Cr(CO)6 adsorbed on silicon (100)-(2×1) terminated with one Cl per dimer atom (molecular adsorption, coverage 0.85 nm⁻²) was studied in r²SCAN+rVV10, where its deformation energy of the substrate equals 0.00 eV, its adsorbate preparation energy equals 0.00 eV, its interaction energy of adsorbate and substrate frozen in their adsorbed geometries equals -0.32 eV and its E_ads,nl (nonlocal dispersion part of the adsorption energy) equals -0.25 eV.
SiMe4 adsorbed on α-cristobalite SiO2(101) with 4.9 Si-CH3 per nm² (coverage 0.61 per nm², intact) was studied in r²SCAN+rVV10, where its deformation energy of the substrate equals 0.02 eV, its adsorbate preparation energy equals 0.01 eV, its interaction energy of adsorbate and substrate frozen in their adsorbed geometries equals -0.33 eV and its E_ads,nl (nonlocal dispersion part of the adsorption energy) equals -0.25 eV.
PCl3/a-Al2O3 with 7.2 surface OH groups per nm² (molecular adsorption, coverage 0.90 nm⁻²) was studied in r²SCAN+rVV10 (remark: one small patch, and a learned potential made the glass; the surface is metastable, as it has a lower form; at best metastable, as a reacted form is lower in r2SCAN+rVV10), where its deformation energy of the substrate equals 0.05 eV, its adsorbate preparation energy equals 0.08 eV, its interaction energy of adsorbate and substrate frozen in their adsorbed geometries equals -0.87 eV, its E_ads,nl (nonlocal dispersion part of the adsorption energy) equals -0.35 eV, its adsorption ΔZPE equals 0.02 eV and its maximum harmonic frequency of the adsorbate equals 501 cm-1.
Within r²SCAN+rVV10, HI adsorbed on β-Si3N4(0001) with 6.0 NH2 and 6.0 NH per nm² (coverage 0.67 per nm², intact) (remark: at best metastable, as a reacted form is lower in r2SCAN+rVV10) is found to have a deformation energy of the substrate of 0.02 eV, an adsorbate preparation energy of 0.00 eV, an interaction energy of adsorbate and substrate frozen in their adsorbed geometries of -0.29 eV, an E_ads,nl (nonlocal dispersion part of the adsorption energy) of -0.14 eV, an adsorption ΔZPE of 0.03 eV and a maximum harmonic frequency of the adsorbate of 2259 cm-1.
Within r²SCAN+rVV10, SiMe3(OH) adsorbed on bare Ru(0001) (molecular adsorption, coverage 0.99 nm⁻²) is found to have a deformation energy of the substrate of 0.04 eV, an adsorbate preparation energy of 0.07 eV, an interaction energy of adsorbate and substrate frozen in their adsorbed geometries of -1.21 eV and an E_ads,nl (nonlocal dispersion part of the adsorption energy) of -0.48 eV.
Within r²SCAN+rVV10, BuNH2 adsorbed on TiN(111), with a full layer of NH in the places of the next N (molecular adsorption, coverage 1.08 nm⁻²) (remark: an idealized termination) is found to have a deformation energy of the substrate of 0.03 eV, an adsorbate preparation energy of 0.00 eV, an interaction energy of adsorbate and substrate frozen in their adsorbed geometries of -0.59 eV and an E_ads,nl (nonlocal dispersion part of the adsorption energy) of -0.37 eV.
Within r²SCAN+rVV10, SiH(NMe2)3 adsorbed on hydroxylated wurtzite ZnO(10-10), with 3.0 terminal OH, 3.0 bridging OH and 3.0 H2O per nm² (molecular adsorption, coverage 0.75 nm⁻²) is found to have a deformation energy of the substrate of 0.05 eV, an adsorbate preparation energy of 0.07 eV, an interaction energy of adsorbate and substrate frozen in their adsorbed geometries of -0.97 eV and an E_ads,nl (nonlocal dispersion part of the adsorption energy) of -0.52 eV.